Calculations on the aqueous equilibrium [Al(H2O)6]³⁺ + C4H4O4²⁻ ⇌ [Al(C4H4O4)(H2O)5]⁺ + H2O (ligand, in any protonation state: succinate) with PBE0-D3(BJ)/SMD//B3LYP-D4 with 12 explicit outer waters (remark: the same calculation in ωB97M-V/SMD missed its lab check; the method's mean absolute error on like measurements is 2.2 log units) yield a log10 of the binding constant at 25 °C of 6.8. With r²SCAN-D4/SMD//B3LYP-D4 with no outer waters, we obtain for the reaction of [Pt(H2O)4]²⁺ with C2H8N2 in water to give [Pt(C2H8N2)(H2O)2]²⁺ and 2 H2O (ligand, in any protonation state: ethylenediamine) (remark: the same calculation in ωB97M-V/SMD missed its lab check; the method's mean absolute error on like measurements is 8.8 log units) a log10 of the binding constant at 25 °C of 37.3.